Computed values

HSE06 ΔSCF on r2SCAN geometries predicts that a defect pair of substitutional Cu on the Ga site and a H interstitial in zinc-blende AsGa (charge -1, atom: Cu with 1 H at 1.72 Å and 3 As at 2.32 Å, part of the defect) (remark: such values missed their lab check, which had only other elements; one k-point can split like atoms by about 0.3 eV) has a Cu 2p core-level binding energy shift relative to substitutional Cu on the Ga site in charge state -2 of 0.66 eV. r2SCAN ΔSCF predicts that a defect pair of substitutional Cl on the O site and substitutional N on the O site in cuprite (Cu2O) (charge 0, atom: Cu with 1 O at 1.88 Å, 1 N at 1.89 Å, 5 Cu at 2.43 to 2.48 Å and 1 Cl at 2.80 Å, part of the defect) (remark: such values missed their lab check, which had only other elements) has a Cu 2p core-electron binding energy shift (ΔCEBE) relative to the pristine lattice of 0.10 eV, an initial-state term of ΔEB(Cu 2p) (defective minus perfect crystal) of 0.06 eV and a final-state contribution to the Cu 2p core-level shift relative to the perfect crystal of 0.04 eV.